1. Ba3PbBi4O12 (space group P1, No. 1): r²SCAN volume 16.8 Å³ per atom